Compound, Symmetry, Case, Functional, Quadrupolar coupling constant CQ of ¹¹⁵In [MHz], Local spin population from Voronoi analysis [electrons]
bixbyite In2O3, Ia-3, "Mo on In's site next to interstitial F, charge +1, spin 1/2, on the In site with 6 O at a mean 2.19 Å, about C1 symmetry, nucleus: In with 6 O at 2.13 to 2.22 Å, 3.42 Å from the atom with the most spin", r²SCAN on HSE06 geometries, 181, 0.007